InAl3As4 in P-43m, point defect Co_Al, an ordered alloy / r2SCAN with HSE06 band edges (remark: less sure for a partly filled d or f shell; this method missed its lab check) / (1+/0) CTL above the VBM: 0.23 eV / (1+/0) CTL below the CBM: 1.92 eV / (0/1-) CTL above the VBM: 0.54 eV / (0/1-) CTL below the CBM: 1.61 eV
zinc-blende ZnSe in F-43m, Cu on Zn's site, net spin 1 μB at charge 0 and 0 μB at charge -1 / r²SCAN (remark: this method missed its lab check) / (0/1-) CTL above the VBM: 0.49 eV / (0/1-) CTL below the CBM: 1.38 eV; vs measured: ZnSe (F-43m): defect level below the conduction band 1.98 eV (single crystal, for Cu, acceptor, Cu on Zn site, singly negative to neutral); ZnSe (zinc blende, F-43m): defect level above the valence band 0.75 eV (for Cu, acceptor)
4H-carborundum, F_i-S_C complex, in its lowest form at each charge / HSE06 (remark: not checked against measurements) / (1+/0) CTL above the VBM: 2.79 eV / pressure coefficient of ε(+1/0) − E_V: 2 meV/GPa / pressure coefficient of the (+1/0) transition level relative to the conduction band, as depth below the CBM: 0 meV/GPa
hafnon (hafnium(IV) silicate), Al_Si-Al_Si complex, in its lowest form at each charge / HSE06 (remark: the pair may not be bound; not checked against measurements) / (0/2-) CTL above the VBM: 1.20 eV / pressure coefficient of ε(0/-2) − E_V: 7 meV/GPa / pressure coefficient of the (0/-2) transition level relative to the conduction band, as depth below the CBM: 17 meV/GPa
monoclinic hafnium dioxide, V_O-Si_Hf complex, on the O site with 3 Hf neighbours at a mean 2.08 Å, net spin 0 μB at charge +2 and 1 μB at charge +1 / r²SCAN (remark: one charge is never the lowest (negative U); this method missed its lab check) / (2+/1+) CTL above the VBM: 3.45 eV / (2+/1+) CTL below the CBM: 1.13 eV
single Ni atom adsorbed on free-standing puckered SnS monolayer / dielectric-dependent range-separated hybrid r2SCAN (remark: the same atoms are lower as another defect; such values missed their lab check) / (1+/0) CTL above the VBM: 1.33 eV / (1+/0) CTL below the CBM: 1.75 eV / charge-state transition energy E(+1/0) on the absolute vacuum scale: -4.34 eV
C (carbon) in Fd-3m, H_i-B_C complex, net spin 0 μB at charge 0 and 1 μB at charge -1 / HSE06 (remark: the pair isn't bound at some charges) / (0/1-) CTL above the VBM: 4.22 eV / (0/1-) CTL below the CBM: 1.07 eV
germanium-I, point defect Pd_Ge, in its lowest form at each charge / r²SCAN (remark: the spin is unsure) / (0/1-) CTL above the VBM: 0.34 eV / pressure coefficient of ε(0/-1) − E_V: 7 meV/GPa / pressure coefficient of the (0/-1) transition level relative to the conduction band, as depth below the CBM: 39 meV/GPa